Crystal	System	Theory	Remark	Result
alpha-quartz SiO2	magnesium–fluorine complex (Mg_Si–F_O), charge 0, spin 1/2, about C1 symmetry, nucleus: O with 1 Si at 1.67 Å and 1 Mg at 1.99 Å, with the most spin	PBEsol on HSE06 geometries	HSE06, which gave the structure, may spread the hole too far	isotropic ¹⁷O HFCC -16.7 MHz; anisotropic part b of the ¹⁷O hyperfine interaction (A∥ = a_iso + 2b) -81.5 MHz; nuclear quadrupole coupling constant of ¹⁷O -8.09 MHz; spin density integrated over the atom's Voronoi cell 0.558 electrons
monoclinic HfO2	oxygen-site nitrogen (N_O), charge 0, spin 1/2, on the O site with 3 Hf at a mean 2.08 Å, about C1 symmetry, nucleus: O with 3 Hf at 2.03 to 2.15 Å, 2.78 Å from the atom with the most spin	HSE06	this charge is never the stable one	isotropic ¹⁷O HFCC -11.7 MHz; anisotropic part b of the ¹⁷O hyperfine interaction (A∥ = a_iso + 2b) -5.46 MHz; nuclear quadrupole coupling constant of ¹⁷O 0.94 MHz; EFG asymmetry parameter η 0.76; spin density integrated over the atom's Voronoi cell 0.032 electrons; s-projected spin magnetization within the atom's PAW sphere 0.002 electrons